Calculated properties

Ga4TeS3 in P3m1, biaxial ε∥ = -0.75%, (0001) plane by HSE06+D3(BJ) → volume per atom 23 Å3/atom
L10 VPt, biaxial ε∥ = +1.5%, (100) plane by vdW-DF2 → minimum optical phonon frequency ω_min at the Γ point (imaginary modes negative) 120.8 cm⁻¹
Cs3Ta2BiO9 in P-3m1 by HSE06 → calculated lowest direct bandgap 1.992 eV
CdPbGeO4 in Pmc21 by LAK → density of states within about 0.4 eV of the Fermi energy 0.099 states/eV per atom